crystal  symmetry  case  method  remark  result  lab value
monoclinic Al₃CoY₃  No. 12  -  r2SCAN  -  average volume per atom 22.2 Å3/atom  -
orthorhombic V₃HfO₉  No. 40  -  r2SCAN+U  -  average volume per atom 18.9 Å3/atom  -
rhombohedral RhNiF₆  No. 148  -  classical Monte Carlo in a field (on HSE06's couplings and r2SCAN+U's moments)  -  volumetric ΔS_max magnitude (0–5 T) 53.8 mJ/(cm³ K); maximum magnetic entropy change for a field change of 5 T 11.2 J/(kg K)  -
triclinic GaSiO₃  No. 1  -  r2SCAN  -  average volume per atom 14.9 Å3/atom  -
tetragonal CdRb₂GeTe₄  No. 121  -  r2SCAN+rVV10  -  bulk elastic modulus 21 GPa  -
NiAs-type scandium monotelluride (20-21)  No. 194  -  r2SCAN  -  WF 3.15 eV  -
Ga2Si2O7  C2/c  -  r2SCAN  -  magnetic moment per atom 0.00 μB/atom  -
monoclinic Ta₈Ni₂O₁₅  No. 15  -  r2SCAN  -  ΔHf -2.35 eV atom⁻¹  -
Sr2PbO4-type cadmium orthostannate (111)  -  -  r2SCAN+rVV10  -  surface energy per unit area 1.32 J/m²  -
cubic InCo₃C  No. 221  -  r2SCAN  -  ΔHf 0.10 eV atom⁻¹  -
orthorhombic Mo₃Ti₃B₄  No. 38  double counting: fixed, bands: r2scan, kelvin: 600  r2SCAN+DMFT at 600 K with a fixed double counting, paramagnetic  -  DMFT gap in the paramagnetic phase 0.0 eV; ratio of the DMFT effective mass to the band mass 1.09; γ_DMFT per f.u. 6.3 mJ/(mol K²); DMFT persistent local moment 0.07 μB; instantaneous local moment from dynamical mean-field theory 1.715 μB  -
tetragonal Al₄C₂SeS (102)  No. 82  -  r2SCAN  -  surface energy per unit area 1.55 J/m²  -
η-Mn₃Mo₃C  -  -  r2SCAN+DMFT at 600 K with a fixed double counting, paramagnetic  -  DMFT gap in the paramagnetic phase 0.0 eV; largest equal-time local moment along one axis in DMFT 2.29 μB; largest screened local moment along one axis from paramagnetic DMFT 0.91 μB  -
orthorhombic CdBaS₂  No. 62  -  the Wannier-Mott model (on r2SCAN's masses and permittivity)  by the Wannier-Mott model  lowest singlet exciton binding energy based on G0W0 quasiparticle energies 0.102 eV  -
cubic Pd₃CaO₄  No. 223  -  r2SCAN  -  ΔHf -1.35 eV atom⁻¹  -
triclinic C₁₆H₁₂N₂ClF  No. 2  -  G0W0 from r2SCAN, before the exciton  -  one-shot GW bandgap before subtracting the exciton binding energy 4.09 eV  -
orthorhombic Pt₅VTi₂  No. 72  -  r2SCAN  -  ΔHf -0.88 eV atom⁻¹  -
cubic NH₃ (anhydrous ammonia)  No. 198  -  diffusion Monte Carlo on cohesion (with LDA's fixed nodes, against r2SCAN+rVV10)  -  diffusion Monte Carlo correction to the cohesive energy 0.02 eV atom⁻¹  -
orthorhombic Ni₅Si₂  No. 66  -  r2SCAN  -  rigidity modulus 62 GPa; Young's modulus 171 GPa  -
monoclinic Co₂Sc₃  No. 12  -  PBEsol+DMFT at 600 K with a fixed double counting, paramagnetic  -  DMFT gap in the paramagnetic phase 0.0 eV; ratio of the DMFT effective mass to the band mass 1.20; γ_DMFT per f.u. 11.7 mJ/(mol K²); largest equal-time local moment along one axis in DMFT 1.40 μB; largest screened local moment along one axis from paramagnetic DMFT 0.20 μB  -
Mn13Ge2  P-1  (10-1) surface  r2SCAN  -  surface energy per unit area 1.39 J/m²  -
hexagonal SnSc₂N  No. 194  -  r2SCAN+rVV10  -  bulk elastic modulus 121 GPa  -
Sr2Nb2O7  P21  -  r2SCAN  -  density 5.17 g/cc; energy relative to the most stable decomposition products -10 meV/atom; atomization energy per atom 6.51 eV atom⁻¹  Sr2Nb2O7 (Cmc21): density 5.1 g/cm³ (X-ray density)
Cs2VF6  Cmcm  -  a test of r2SCAN+U's magnetic order (no splitting calculated)  not an altermagnet  HSE06 mean altermagnetic band splitting 0.000 eV  -
ScSbS3  P21/m  -  r2SCAN+rVV10  -  bulk elastic modulus 36 GPa  -
tetragonal Al₂SiS  No. 122  -  diffusion Monte Carlo on cohesion (with LDA's fixed nodes, against r2SCAN+rVV10)  -  diffusion Monte Carlo correction to the cohesive energy -0.14 eV atom⁻¹  -
cubic VCsN₂  No. 227  -  r2SCAN  -  magnetic moment per atom 0.00 μB/atom  -
cubic MnF₂ (manganese difluoride)  No. 225  -  r2SCAN+U  -  rigidity modulus 37 GPa; Young's modulus 101 GPa  MnF2 (rutile, P42/mnm): shear modulus 30.84 GPa (298 K, Hill average from single-crystal elastic constants, resonance)
NaTe  Pbcn  -  HSE06  -  elastic modulus E at the HSE06 level 29 GPa; rigidity modulus 11.4 GPa; Heyd–Scuseria–Ernzerhof (HSE06) bulk modulus B 22 GPa; polycrystalline Poisson's ratio 0.279  -
triclinic Bi₂O₅S  No. 1  -  r2SCAN  -  ΔHf -1.31 eV atom⁻¹  -
orthorhombic TaGe  No. 62  -  r2SCAN  -  ΔHf -0.07 eV atom⁻¹  -
tetragonal PtPdCeGe₂ (101)  No. 129  -  r2SCAN  -  WF 3.19 eV  -